Simulation summary

At the optPBE-vdW level, C18H10F3NO6S4 (P-1, #2) (at 1 GPa) (remark: doubtful) shows a hole eff. mass (directional harmonic avg.) of 6.870 m_e.

At the GAM level, delafossite silver indium oxide (R-3m, #166) (-3% biaxial strain parallel to (11-20)) (remark: doubtful) shows a hole eff. mass (directional harmonic avg.) of 1.484 m_e.

At the rev-vdW-DF2 level, HfS2Br2 (C2/m) shows a hole eff. mass (directional harmonic avg.) of 2.178 m_e.

According to PBEsol, Ga2TaPO8 (Cmmm, #65) (at 6 GPa) has a hole eff. mass (directional harmonic avg.) of 1.874 m_e.

According to r2SCAN, Al4Si2SeS (Aem2, #39) has a hole eff. mass (directional harmonic avg.) of 0.396 m_e and an energy relative to the ordered I-4 structure of 33.30 meV per atom.

According to r2SCAN, Sr2CPNIBr (Pm, #6) (lattice fixed to that of Ba2CPNIBr) (remark: doubtful) has a hole eff. mass (directional harmonic avg.) of 2.043 m_e.

At the rev-vdW-DF2 level, phosphorus trifluoride (PF3) (Ama2, #40) (+1.5% biaxial strain parallel to (100)) (remark: doubtful) shows a hole eff. mass (directional harmonic avg.) of 6.963 m_e.

According to rev-vdW-DF2, PdSeBr (C2/m, #12) (remark: doubtful) has a hole eff. mass (directional harmonic avg.) of 2.000 m_e.

At the PBEsol level, Li2TlNbO4 (I-42m, #121) (remark: doubtful) shows a hole eff. mass (directional harmonic avg.) of 2.690 m_e.

According to r2SCAN, zircon-type ScPO4 (I41/amd) (+2.4% uniaxial strain along [100], other dimensions held) (remark: doubtful) has a hole eff. mass (directional harmonic avg.) of 2.644 m_e.

According to GLLB-SC, boron oxide-I (under uniaxial strain of -1.5% in the [0001] direction) (remark: doubtful) has a hole eff. mass (directional harmonic avg.) of 4.244 m_e.

According to PBEsol, ordered BaSe0.8Te0.2 (I4/m, #87) has a hole eff. mass (directional harmonic avg.) of 0.421 m_e.

According to TASK, wurtzite-derived beryllium silicon nitride has a hole eff. mass (directional harmonic avg.) of 0.824 m_e.

At the r2SCAN level, CdPb3SSe3 (Imm2, #44) (ordered, space group Imm2, 50% unlike pairs) shows a hole eff. mass (directional harmonic avg.) of 0.155 m_e, a median ħω of optical transitions of 3.153 eV and an energy relative to the ordered Amm2 structure of 8.875 meV per atom.

According to rVV10, C6H10N2O4 (Ibam, #72) (at 2 GPa) has a hole eff. mass (directional harmonic avg.) of 4.074 m_e.

According to PBEsol, Cs2AgCuTe2 (P-6m2, #187) has a hole eff. mass (directional harmonic avg.) of 0.147 m_e, a VRH shear modulus G of 16.10 GPa, a Young's modulus (Voigt–Reuss–Hill average) of 40.78 GPa, an elastic tensor component C11 of 67.43 GPa and an elastic tensor component C12 of 31.40 GPa.